{"compound": "a-InGaZnO4 (6.9 OH/nm²)", "system": "surface Ga atom (bonded to 3 O, and to N of the adsorbate; 1.0 Å below the adsorbate-free surface's top heavy atom) beside reacted Ta(NMe2)5 (turned into C10H31N5Ta (with H from the slab, on Ga and O)), coverage 0.86 per nm²", "method": "r2SCAN on r2SCAN+rVV10 geometries", "remark": "one small patch, and a learned potential made the glass; the surface is metastable, as it has a lower form; other products may be lower", "ground-state partial charge on Ga from Bader analysis [e]": 1.83, "final-state partial charge on Ga from Bader analysis, including the charge of the core hole [e]": 2.19}
{"compound": "beta-Ga2O3", "space_group": "C2/m", "system": "Cl on O's site next to N on O's site, charge 0, on the O site with 3 Ga at 1.84 to 1.94 Å and the O site with 4 Ga at 1.87 to 2.07 Å, atom: Ga with 4 O at 1.94 to 2.06 Å, 1 N at 1.96 Å and 1 Cl at 2.44 Å, 2.0 Å from the defect", "method": "r2SCAN", "ground-state q_Bader(Ga) [e]": 1.90, "Ga Bader charge variation ΔQ with respect to the perfect lattice [e]": -0.10}
{"compound": "alpha-gallium(III) nitride", "system": "F(i)–Sn(Ga) pair, charge 0", "method": "r2SCAN", "net Bader charge of one gallium atom located 3.5 Å from the centre of the defect [e]": 1.62, "net Bader charge of one nitrogen atom located 3.7 Å from the centre of the defect [e]": -1.62, "average net Bader charge of 3 gallium atoms at a distance of 4.1 Å from the defect centre [e]": 1.61, "average net Bader charge of 2 gallium atoms at a distance of 4.8 Å from the defect centre [e]": 1.61}